Calculations on germanium on the silicon site next to germanium on the silicon site in alpha-quartz silicon(IV) oxide (charge -1, spin 1/2, about C1 symmetry, nucleus: O with 2 Ge at 1.72 to 1.92 Å, 1.92 Å from the atom with the most spin) with hybrid DFT (HSE06) (remark: this charge is never the stable one) yield an isotropic part of the ¹⁷O hyperfine tensor of -133 MHz, an axial component of the ¹⁷O hyperfine tensor, (A∥ − A_iso)/2 of -43.0 MHz, a net unpaired spin inside the atomic Voronoi polyhedron of 0.252 electrons, a site-projected net spin of s character (PAW sphere) of 0.016 electrons and a p-projected spin magnetization within the atom's PAW sphere of 0.206 electrons.